DFT results

We ran rev-vdW-DF2 on solid Ru(C10H16)(cod) (C10H16 has SMILES C=C[CH-]CCC(C)=C([CH2-])C) (molecular crystal of Pbca symmetry, primitive cell containing 8 formula units) and found that its mean Ru–C bond distance is 2.233 Å, its minimum intermolecular C–H distance is 2.69 Å, its shortest intermolecular H···H distance is 2.15 Å and its shortest intermolecular C···C distance is 3.51 Å.